With r2SCAN on r2SCAN+rVV10 geometries, we obtain for one HCl molecule in amorphous SiO2 of low density (at one cell's bottleneck, in a ring of 8 Si and 8 O atoms, centred 2.35 Å from the nearest atom of the undisturbed glass, closest contact H to O 1.83 Å) (remark: not checked against measurements; the glass is a bond-switching model; the top is approximate, as no saddle converged) a barrier to permeation (highest point of the easiest path through the glass, relative to the free gas) of 0.93 eV and a barrier to diffusion (highest point of the easiest path through the glass, relative to the lowest site) of 1.16 eV.